Calculated properties

An O atom (bonded to 2 In and 1 Zn; 3.22 Å from the defect) at an O vacancy holding one H (charge +1; as H on metal; the missing O was bonded to 2 In, 1 Ga and 1 Zn; nearest metals Ga at 1.7 Å, In at 2.4 Å, Zn at 2.6 Å, In at 2.8 Å and Zn at 3.2 Å) in amorphous InGaZnO4 was studied in LAK on r2SCAN geometries (remark: such values missed their lab check; a learned potential made the glass), where its ¹⁷O quadrupolar coupling constant C_Q equals 5.42 MHz.